{"formula": "La2GeNbN5", "sg": "Cmc21", "xc": "r²SCAN", "calculated band gap [eV]": 0.88}
{"formula": "Cr2VS4", "sg": "Cm", "xc": "r²SCAN", "electron effective mass [electron masses]": 1.30}
{"formula": "K₂H₅F₇", "sg": "P2₁/c, #14", "xc": "r²SCAN", "mean Bader basin volume (K) [Å³]": 19.1, "mean Bader basin volume (H) [Å³]": 0.9, "mean Bader basin volume (F) [Å³]": 17.3}
{"formula": "WRuPd", "sg": "Cmcm", "xc": "r²SCAN", "absorption of a small sphere in water (400 to 700 nm) [μm²/μm³]": 8.1, "absorption of a small sphere in water (700 to 1350 nm) [μm²/μm³]": 2.9}
{"formula": "IrFeTi₂Sb₂", "sg": "R3m, #160", "xc": "r²SCAN", "absorption of a small sphere in water (400 to 700 nm) [μm²/μm³]": 7.7, "absorption of a small sphere in water (700 to 1350 nm) [μm²/μm³]": 2.2}
{"formula": "AlRuMnNb", "sg": "F-43m, #216", "xc": "r²SCAN", "interband ε2 (0.5 eV)": 60, "interband ε2 (0.75 eV)": 49, "interband ε2 (1 eV)": 29, "interband ε2 (1.25 eV)": 21, "interband ε2 (1.5 eV)": 25, "interband ε2 (2 eV)": 23}
{"formula": "Nb₂ScYGe₂", "sg": "P4mm, #99", "xc": "r²SCAN", "formation energy [eV per atom]": -0.73}
{"formula": "NiPSe₃", "sg": "R-3, #148", "xc": "r2SCAN+rVV10 shifted to the HSE06 gap", "calculated onset above band gap [eV]": 0.09, "onset of direct absorption at 10 per μm [eV]": 2.56, "direct absorption at 589 nm [per μm]": 0.00, "efficiency of an ideal solar cell 0.5 μm thick by direct absorption [%]": 12.0}
{"formula": "PtMgBa₃O₆", "sg": "R-3c, #167", "xc": "r²SCAN", "electrons per atom (filled shells, Ba 5p)": 5.8, "band centre from the valence band top (filled shells, Ba 5p) [eV]": -11.31, "electrons per atom (filled shells, Pt 5d)": 7.7, "band centre from the valence band top (filled shells, Pt 5d) [eV]": -3.47, "electrons per atom (filled shells, O 2p)": 5.3, "band centre from the valence band top (filled shells, O 2p) [eV]": -2.38}
{"formula": "Al₂ZnS₄", "sg": "P-42m, #111", "xc": "r²SCAN", "distance to the next valence band [eV]": 0.00}
{"formula": "VSbS₄", "sg": "C2/m, #12", "xc": "r2SCAN+rVV10", "log moment slope with log volume": 0.16, "hydrostatic bulk modulus [GPa]": 26.9}
{"formula": "CeCr2Si2C", "sg": "P4/mmm", "xc": "r²SCAN", "magnetic moment [μB per atom]": 0.61}
{"formula": "C10H14N8NiO2", "sg": "C2/m", "xc": "r2SCAN+rVV10 shifted to the HSE06 gap", "onset of direct absorption at 1 per μm [eV]": 5.39, "calculated onset above band gap [eV]": 0.52, "onset of direct absorption at 10 per μm [eV]": 6.01, "direct absorption at 589 nm [per μm]": 0.00, "efficiency of an ideal solar cell 0.5 μm thick by direct absorption [%]": 0.0}
{"formula": "UCm₂N₄", "sg": "Pbam, #55", "xc": "r²SCAN", "electrons per atom (filled shells, Cm 5f)": 7.1, "band centre from the valence band top (filled shells, Cm 5f) [eV]": -1.83, "electrons per atom (filled shells, N 2p)": 3.8, "band centre from the valence band top (filled shells, N 2p) [eV]": -2.22}
{"formula": "Nb₃Sc₁₁O₂₄", "sg": "P1, #1", "xc": "r²SCAN", "hole mass (at 13° from a) [m_e]": 1.8, "hole mass (at 35° from the normal to the ab plane) [m_e]": 6.9, "hole mass (at 19° from the normal to the ac plane) [m_e]": 10}
{"formula": "Hf3Ir2Zn", "sg": "Cmmm", "xc": "r²SCAN", "plasma frequency [eV]": 4.50, "rms Fermi velocity [×10⁵ m/s]": 4.72, "resistivity times mean free path [×10⁻¹⁶ Ω m²]": 12.1, "lowest plasma frequency [eV]": 3.42, "highest plasma frequency [eV]": 5.69, "resistivity times mean free path along best axis [×10⁻¹⁶ Ω m²]": 7.98}